| Compound | Space group | Case | Method | Remark | Result |
|---|---|---|---|---|---|
| clean NiO(100) | - | etch step NF3(g) → F (on 1 Ni) + NF2 (on 1 Ni) (NF3 breaking its N-F bond), cell area 1.38 nm² | rev-vdW-DF2//r²SCAN+rVV10 | not checked against measurements; a spin crossing wasn't calculated; no Hubbard U | intrinsic activation energy (relative to the adsorbed reactant) 0.04 eV; saddle-point energy relative to the separated reactants -0.37 eV; barrier height for the reverse reaction 1.44 eV; effective barrier, defined as the largest rise from any state to a later state 0.04 eV |
| gaseous Nb(NtBu)Cl | - | name: (tert-butylimido)chloroniobium | G0W0@ωB97X-D3(BJ)//ωB97X-D3(BJ) | not checked against measurements | BE of occupied level 7 (levels counted from the highest, degeneracies grouped) 12.4 eV; BE of occupied level 8 (levels counted from the highest, degeneracies grouped) 12.6 eV; BE of occupied level 9 (levels counted from the highest, degeneracies grouped) 13.1 eV; BE of occupied level 10 (levels counted from the highest, degeneracies grouped) 13.9 eV; BE of occupied level 11 (levels counted from the highest, degeneracies grouped) 15.2 eV; BE of occupied level 12 (levels counted from the highest, degeneracies grouped) 15.4 eV |
| In$_{2}$O$_{3}$ (bixbyite), (111) surface, no adsorbates | - | ligand transfer O* + TaF5 → O-TaF4* + F*, which hands F to a top In atom (originally bonded to 5 O), cell area 1.78 nm² | RPBE//r²SCAN+rVV10 | not checked against measurements; the ligand ends on another atom | reaction energy relative to the separated reactants -0.35 eV |
| F-terminated β-Ga$_{2}$O$_{3}$(010) (11.6 F/nm²) | - | reaction Ga* + F* + NH3(g) → Ga(NH2)* + HF(g) at a top Ga atom (originally bonded to 3 F and 2 O), cell area 1.37 nm² | HSE06-D3(BJ)//r²SCAN+rVV10 | not checked against measurements; the surface is metastable, as it has a lower form | reaction energy of ligand uptake -0.59 eV |
| Mn diffusion along the coincident-site Cu(111)/Al$_{2}$O$_{3}$(0001) heterointerface (O-terminated α-Al$_{2}$O$_{3}$) | - | 13:4 heterointerface supercell, azimuthal angle 13.9°, misfit strain of -4.2% and -4.2% accommodated in Al$_{2}$O$_{3}$ | RPBE | the same calculation in r2SCAN missed its lab check; an idealized interface; metastable, as the host can rebuild around the defect | diffusion activation energy along [$\bar{1}$01], including any defect formation 1.27 eV; diffusion activation energy along [1$\bar{2}$1], including any defect formation 1.27 eV; change in diffusion activation energy from bulk to boundary (direction of lowest activation energy) -0.38 eV; segregation-corrected activation energy difference, Q$_{gb}$ + E$_{seg}$ − Q$_{bulk}$ (easiest direction) -2.92 eV |
| *RhCl(CO)$_{2}$ → *Rh(CO)$_{2}$ + *Cl on CH$_{3}$*-precovered Rh(211), 7.5 CH$_{3}$* nm⁻² | - | A = 1.07 nm² | harmonic transition-state theory on RPBE//rev-vdW-DF2 | the layer rearranges into a higher form than its reference, and a lower one may exist; the barrier may be too high, as the path starts above the reactants' lowest state; the saddle has no imaginary mode on a rigid slab; may be too fast, as any rise to the separated fragments isn't counted; the reactant is unbound in this method, so this means little | log10 of the forward rate constant in s⁻¹ at 200 °C 10.2; log10 of the forward rate constant in s⁻¹ at 300 °C 10.6; log10 of the forward rate constant in s⁻¹ at 400 °C 10.9 |
| aqueous conversion of [Y(C3H2O4)2(H2O)5]⁻ (square antiprismatic, singlet, ligand bound by 3 carboxyl O) to [Y(C3H2O4)2(H2O)4]⁻ (dodecahedral, singlet, ligand bound by 4 carboxyl O) | - | balanced by liquid water; ligand, in any protonation state: malonate | r²SCAN-D4/SMD//B3LYP-D4 with no outer waters | not checked against measurements | ΔG°(25 °C) -0.1 kJ/mol |
| polar-face SiO$_{2}$/4H-SiC structure with one Si atom near the interface replaced by Al | - | 1.3 Å into the amorphous SiO2 from interface 2, the C face, (000-1), of 4H-SiC against SiO2, at a site bonded to 1 C + 3 O | r2SCAN | one site in one model; the same calculation in HSE06 missed its lab check | defect level (0/-1) above E$_{V}$ of 4H-SiC 0.07 eV |
| F-terminated monoclinic ZrO$_{2}$(001) (7.5 bridging F/nm²) | - | surface Zr atom (bonded to 4 O and 2 F, and to Cl of the adsorbate; 0.9 Å below the adsorbate-free surface's top heavy atom) beside reacted SiMe3Cl (split into C3H9Si (on O) and Cl (on Zr)), adsorbed at an areal density of 0.93/nm² | r²SCAN+rVV10 | other products may be lower | shortest Zr-O bond distance 2.05 Å; max. Zr-O bond distance 2.31 Å; shortest Zr-F bond distance 2.11 Å; max. Zr-F bond distance 2.12 Å; bond length between surface Zr and adsorbate Cl 2.45 Å |
| (10$\bar{1}$4) surface of MgCl$_{2}$ | - | ligand transfer Cl* + SiI(CH3)3 → I* + SiCl(CH3)3, which hands I to a top Mg atom (originally bonded to 5 Cl), cell area 1.56 nm² | ωB97M-V//r²SCAN+rVV10 | r2SCAN+rVV10 missed its lab check on barriers | intrinsic activation energy (relative to the adsorbed reactant) 1.18 eV; saddle-point energy relative to the separated reactants 0.46 eV; E$_{a}$,rev (from the adsorbed products) 0.59 eV |
| ZrSi$_{2}$ | #63 | F bound to the Zr vacancy, F coordinated by 1 Si, host Si off-site, including the vacancy formation energy, μ_F from F$_{2}$(g), μ_Zr of elemental Zr | r²SCAN+rVV10 on rescaled r²SCAN geometries | not checked against measurements | solution energy E$_{sol}$ excluding zero-point energy 1.46 eV; energy of solution corrected for zero-point vibrations using r2SCAN frequencies 1.49 eV |
| In-Ga-Zn oxide (amorphous, 2:3:1 metal atomic ratio) | - | O atom (bonded to 2 Ga and 1 Zn; 3.51 Å from the defect) at an O vacancy (charge +2; the missing O was bonded to 1 In, 1 Ga and 1 Zn; nearest metals Zn at 1.7 Å, Ga at 1.9 Å, In at 2.3 Å, Ga at 3.5 Å and Ga at 3.8 Å) | r2SCAN | not checked against measurements; a learned potential made the glass; without the cell's charged background, about 0.2 eV higher per unit of positive charge; with the core hole its sign may differ | initial-state oxygen 1s core-electron binding energy minus its mean value in the film without defects 0.04 eV; initial-state oxygen 1s core-electron binding energy minus that of the same atom without the defect 0.56 eV |
| (101)-oriented alpha-cristobalite SiO$_{2}$ with a silanol number of 4.9 OH/nm2 (all single silanols) | - | reaction O-GaEt2* + N2O → O-GaEt(OEt)* + N2 (oxidant's insertion; following O-H* + GaEt3 → O-GaEt2* + C2H6; the grafted Ga is bonded to one O and one OH of the surface), simulation cell of area 1.63 nm² | transition-state theory on r²SCAN+rVV10 | not checked against measurements | base-10 log of the elementary-step rate constant, in s⁻¹, from the adsorbed initial state at 300 °C -2.9; base-10 log of the elementary-step rate constant, in s⁻¹, from the adsorbed initial state at 400 °C -0.5 |
| lithium-doped Hf$_{0.5}$Zr$_{0.5}$O$_{2}$ in the polar Pca2_1 phase, Li on 6.25% of cation sites with compensating V_O on 4.69% of O sites | - | zero stress, single Hf$_{15}$Zr$_{15}$Li$_{2}$O$_{61}$ SQS, single domain, axis 1 ∥ long axis, axis 3 ∥ P (fluorite reference) | r²SCAN+rVV10 | not checked against measurements; the polar phase is strongly distorted; functionals disagree widely | e$_{33}$ 0.76 C m⁻² |
| perovskite-phase KTaO$_{3}$ | - | (111) epilayer, biaxial strain +2%, SG Cm | r²SCAN+rVV10 | not checked against measurements | strain energy relative to the unstrained cell 57.5 meV per formula unit; mean of the two in-plane principal stresses (tension taken as positive) 7.0 GPa |
| bare (111)-oriented copper surface | - | C atom (bonded to 3 H and N; one of 4 alike) of intact adsorbed SiH2(NMe2)2, adsorbed at an areal density of 1.14/nm² | r²SCAN ΔSCF on r²SCAN+rVV10 geometries | not checked against measurements | initial-state part of the C 1s shift (relative to C bonded to 3 H and N in gaseous SiH2(NMe2)2, after adding the adsorbate-free surface's work function) 1.32 eV |